First-principles data

crystal, space group, method, result
ScFeGa intermetallic, #74, r2SCAN, mean Bader charge (Sc) 1.44 e; mean Bader charge (Fe) -0.62 e; mean Bader charge (Ga) -0.82 e
sodium magnesium gold telluride NaMgAuTe2, #13, r2SCAN+rVV10, mean Bader charge (Na) 0.86 e; mean Bader charge (Mg) 1.64 e; mean Bader charge (Au) -0.53 e; mean Bader charge (Te) -0.98 e
titanium iron carbide TiFe3C, #221, r2SCAN, mean Bader charge (Ti) 1.34 e; mean Bader charge (Fe) 0.04 e; mean Bader charge (C) -1.48 e
Hf6NP2, #12, r2SCAN, mean Bader charge (Hf) 1.00 e; mean Bader charge (P) -2.03 e; mean Bader charge (N) -1.96 e
C8H16Br2CuN8O2, #14, r2SCAN+rVV10, mean Bader charge (Cu) 1.02 e; mean Bader charge (C) 0.61 e; mean Bader charge (O) -1.13 e; mean Bader charge (N) -0.46 e; mean Bader charge (H) 0.07 e; mean Bader charge (Br) -0.59 e
SrRhZn2 intermetallic, #166, r2SCAN, mean Bader charge (Sr) 1.39 e; mean Bader charge (Rh) -1.15 e; mean Bader charge (Zn) -0.12 e
Pt12AlSn3 intermetallic, #123, r2SCAN, mean Bader charge (Pt) -0.49 e; mean Bader charge (Al) 2.15 e; mean Bader charge (Sn) 1.24 e
barium scandium telluride BaSc2Te4, #63, r2SCAN+rVV10, mean Bader charge (Ba) 1.39 e; mean Bader charge (Sc) 1.70 e; mean Bader charge (Te) -1.20 e
barium indium titanium selenide Ba2InTiSe5, #36, r2SCAN+rVV10, mean Bader charge (Ba) 1.45 e; mean Bader charge (In) 1.11 e; mean Bader charge (Ti) 1.60 e; mean Bader charge (Se) -1.12 e
scandium molybdenum aluminum carbide Sc4Mo2Al3C3, #15, r2SCAN, mean Bader charge (Sc) 1.57 e; mean Bader charge (Mo) 0.57 e; mean Bader charge (Al) -0.64 e; mean Bader charge (C) -1.83 e
potassium mercury chloride KHg5Cl11, #12, r2SCAN+rVV10, mean Bader charge (K) 0.89 e; mean Bader charge (Hg) 0.90 e; mean Bader charge (Cl) -0.49 e
thallium tin vanadium bromide TlSn2VBr8, #2, r2SCAN+U+rVV10, mean Bader charge (Tl) 0.74 e; mean Bader charge (Sn) 1.20 e; mean Bader charge (V) 1.62 e; mean Bader charge (Br) -0.59 e
MnIr2 intermetallic, #62, r2SCAN, mean Bader charge (Mn) 0.88 e; mean Bader charge (Ir) -0.44 e
ScNiRhSn intermetallic, #216, r2SCAN, mean Bader charge (Sc) 1.56 e; mean Bader charge (Ni) -0.49 e; mean Bader charge (Rh) -1.20 e; mean Bader charge (Sn) 0.14 e
HgRb2STe, #11, r2SCAN+rVV10, mean Bader charge (Rb) 0.80 e; mean Bader charge (Hg) 0.15 e; mean Bader charge (Te) -0.70 e; mean Bader charge (S) -1.05 e
Pd5Pt2 intermetallic, #12, r2SCAN, mean Bader charge (Pd) 0.07 e; mean Bader charge (Pt) -0.17 e
AsCdPSn, #24, r2SCAN+rVV10, mean Bader charge (Cd) 0.60 e; mean Bader charge (Sn) 0.95 e; mean Bader charge (As) -0.70 e; mean Bader charge (P) -0.84 e
Fe3CoRh12 intermetallic, #123, r2SCAN, mean Bader charge (Fe) 0.79 e; mean Bader charge (Co) 0.52 e; mean Bader charge (Rh) -0.24 e
cesium thallium phosphide Cs2TlP, #44, r2SCAN+rVV10, mean Bader charge (Cs) 0.69 e; mean Bader charge (Tl) -0.12 e; mean Bader charge (P) -1.26 e
C10H8O4N6, P-1, r2SCAN+rVV10, mean Bader charge (C) 0.51 e; mean Bader charge (H) 0.09 e; mean Bader charge (O) -1.20 e; mean Bader charge (N) -0.16 e
barium iron oxide BaFeO4, #62, r2SCAN+U, mean Bader charge (Ba) 1.70 e; mean Bader charge (Fe) 1.87 e; mean Bader charge (O) -0.89 e
CsTlI4, P21/c, r2SCAN+rVV10, mean Bader charge (Cs) 0.85 e; mean Bader charge (Tl) 0.75 e; mean Bader charge (I) -0.40 e
ordered LiSn0.5Si0.5S2, #8, r2SCAN, mean Bader charge (Li) 0.89 e; mean Bader charge (Sn) 1.09 e; mean Bader charge (Si) 2.70 e; mean Bader charge (S) -1.39 e
Br3Gd2H2I, #156, r2SCAN+rVV10, mean Bader charge (Gd) 1.89 e; mean Bader charge (H) -0.61 e; mean Bader charge (I) -0.58 e; mean Bader charge (Br) -0.66 e